An In atom (neighbours O at 2.04, 2.06, 2.10, 2.25 and 2.41 Å; nearest metal Ga at 3.29 Å) in melt-quenched amorphous InGaZnO4 (quench rate 270 K/ps) (pristine structure from quench run 6) was studied in r2SCAN ΔSCF (remark: not checked against measurements; a learned potential made the glass), where its In 3d core-level binding energy shift relative to the In average in the defect-free film equals 0.00 eV.